DFT results

Ge3Si2C(11-20) surface [P3m1, No. 156], 5.5 Å film by GAM → electron work function 4.47 eV
Ca4H2F2BrCl3 [Fmm2, No. 42] by r2SCAN+D3(BJ) → conduction-band effective mass 0.64 m₀
ordered SrS0.2Se0.8(100) surface [I4/mmm, No. 139], 4.4 Å film by PET-OMat-S (machine-learned potential) → surface energy σ 0.58 J/m2
Mn2FePtNi4 [P-1] by MACE-MPA-0 (machine-learned potential) → volume per atom 12.3 Å³/atom
NaO(110) surface [Cmce, No. 64], 4.3 Å film by N12-SX → calculated minimum direct band gap 2.943 eV
Ti2VMo5 [I4/mmm, No. 139], Ta(V), 1 in 4 by vdW-DF2 → DOS near E_F (about ±0.4 eV) 1.016 states/eV per atom
UCu2Ge2 [I4/mmm], (100) surface, 7.9 Å film by PBEsol+SOC → calculated E_g 0.00 eV [expt.: bulk UCu2Ge2 (ThCr2Si2 type, I4/mmm): band gap = 0 eV (a metal, no gap)]
Rh4Al [I4/m, No. 87], Sn(Al), 16.7% Sn by GGA-PBEsol → DOS near E_F (about ±0.4 eV) 0.973 states/eV per atom